Simulation summary

HSE gives Ti incorporated on the Al sublattice in AlN (defect charge of +1) a minimum principal value of the onsite force-constant tensor Φ_ii of the titanium atom of 25.9 eV/Å², an on-site force constant of Ti along the intermediate principal axis of 32.0 eV/Å² and a Ti self-force constant along the stiffest principal axis of 32.0 eV/Å².